Calculated properties

At the AMSET (on r²SCAN's bands) level, PbMg7Zn24O32 [P1] (wavelength: 470, thickness: 1000, diameter: 30, bias: 2, gap: own, bands: semilocal) shows a photodiode electron mobility μn of 64.5 cm2/V·s and a hole drift mobility in the photodiode of 1.4 cm2/V·s.
At the AMSET (on r²SCAN's bands) level, BeCd4Te5 [I-4, tetragonal] (wavelength: 450, thickness: 1000, diameter: 30, bias: 2, gap: HSE06, bands: semilocal) shows a photodiode electron mobility μn of 459.3 cm2/V·s and a hole drift mobility in the photodiode of 54.8 cm2/V·s.